DFT results

Crystal, Symmetry, Case, Method, Remark, Result
trigonal B2CTe, P3m1, -, DFT (PBEsol), -, "near-Fermi-level density of states (DOS, window half-width ≈ 0.2 eV) 0.236 states/eV per atom; mean carrier speed at the Fermi energy 6.192 10⁵ m/s"
AgYO2, P63/mmc, -1.5% biaxial strain in the (11-20) plane, DFT (PBE), -, theoretical E_gap 2.7 eV
monoclinic WMo6CrN8 (tungsten molybdenum chromium nitride), Pm, -, r2SCAN meta-GGA, -, "near-Fermi-level density of states (DOS, window half-width ≈ 0.4 eV) 0.432 states/eV per atom"
monoclinic PtNiGeSi, P2_1/m, -2.25% biaxial strain parallel to (100), DFT (PBE), -, "near-Fermi-level density of states (DOS, window half-width ≈ 0.2 eV) 0.321 states/eV per atom; E_strained − E_unstrained 8.761 meV per atom; average in-plane normal stress (+ tensile, − compressive) -4.364 GPa"
tetragonal ordered Sc0.5In0.5N, I4_1/amd, external pressure of 15 GPa, DFT (PBE), -, theoretical E_gap 1.8 eV
GaTe (gallium telluride), -, "atomically thin sheet, ε_biax = +0.75% in plane", DFT-LDA, -, conduction band minimum below the vacuum level 4.0 eV
cubic intermetallic Pt3Au, Pm-3m, -, r2SCAN meta-GGA, without LO-TO splitting, highest phonon wavenumber at q = 0 (without LO–TO splitting) 180 cm^-1
monoclinic MgZn5O6 (magnesium zinc oxide), Cm, -0.75% biaxial strain parallel to (001), DFT (PBE), -, longest O–X distance (X = first-shell neighbor) 2.014 Å; out-of-plane strain normal to (001) 0.837 %